Hf$_{2}$MoTi$_{2}$S$_{5}$Se$_{5}$ (#8) was studied in rVV10, where its V/N equals 22 Å^3/atom.
Within r2SCAN, Ta$_{5}$VN$_{10}$ (#38) is found to have an effective mass of electrons of 0.61 m_e.
Within HISS, Sr$_{2}$UNiO$_{6}$ (#225) is found to have a theoretical band gap of 4.2 eV.
Within HSE06, V$_{6}$Pd$_{3}$Ni$_{2}$Ag (#12) is found to have an enthalpy of formation of 0.0 eV atom⁻¹.
triiron aluminide (#139) was studied in HSE06, where its largest local spin magnetic moment μ$_{spin}$ equals 2.901 μB. In the lab, Fe3Al (Fm-3m) shows an ordered moment of 1.46 μB (for Fe, Fe II site, average).
1T-HfSe2 (P-3m1) was studied in r2SCAN+D3(BJ), where its enthalpy of formation equals -1.6 eV atom⁻¹.
Ti$_{3}$Mo$_{2}$Pt (#65) was studied in HSE06, where its density of states within about 0.4 eV of the Fermi energy equals 0.636 states/eV per atom.
A molybdenum substitutional on niobium (site 1 of 2) in Nb$_{4}$B$_{2}$SnAs (#187) (1-in-16 replacement) was studied in HSE06, where its density of states within about 0.4 eV of the Fermi energy equals 0.268 states/eV per atom.
A nickel substitutional on cobalt in CoPt$_{3}$ (#47) (1-in-8 replacement) was studied in PBEsol, where its a-axis lattice constant equals 2.709 Å, its unit-cell parameter b equals 3.803 Å, its c-axis length equals 5.472 Å, its average distance from the impurity site to the 12 nearest atoms equals 2.698 Å and its ΔV$_{atom}$/V$_{atom}$ equals -0.038 %.
The (0 0 1) facet of ordered Si$_{0.5}$Sn$_{0.5}$ (#199) (3.6-Å-thick slab passivated with hydrogen) was studied in r2SCAN, where its E$_{vac}$ − E$_{CBM}$ equals 3.1 eV.
Within MACE-MPA-0 (machine-learned potential), Na2TaBiO6 (R3) is found to have a Voigt–Reuss–Hill shear modulus of 53.60 GPa, a VRH-averaged elastic modulus E of 139.0 GPa, a C$_{11}$ of 209.7 GPa, a C$_{12}$ of 60.11 GPa, a C$_{13}$ of 75.25 GPa and a C$_{33}$ of 182.5 GPa.
Within HSE06, a neutral vacancy on the gallium sublattice (next to 4 As) in InGa$_{2}$N$_{2}$As (#156) (48-atom supercell) is found to have a theoretical E$_{gap}$ (HOMO-LUMO) of 0.000 eV.